DFT results

compound & space group & system & method & CBM effective mass [m₀] \\
\hline
Mo2S3Se & P3m1 & [1-100] axis strained by +3.6%, remaining dimensions unchanged & PBE+D3(BJ) & 0.62 \\
Sn3SiO8 & C2/m & - & DFT-r2SCAN & 0.25 \\
α-cristobalite-like CO2 & P41212 & -3.6% biaxial strain in the (001) plane & PBEsol+D3 & 0.98 \\
Sn4S2SeTe & - & freestanding sheet, keeping the Ge4S2SeTe lattice & DFT-PBEsol & 1.60 \\